Calculated properties

Crystal & Space group & System & Method & Remark & E_surf [J m⁻²] \\
\hline
MoMgCa2O6 & R3 & (11-20) face & r²SCAN & - & 1.2 \\
CsTaTeO6 & Imma & (001) surface & r²SCAN & may be polar & 1.3 \\
SrBaC3 & Cm & (0 1 0) face & r2SCAN+rVV10 & - & 1.3 \\
Ga6Pd7Na4 & Im-3m & (2 1 1) face, another cut & r²SCAN & - & 0.9 \\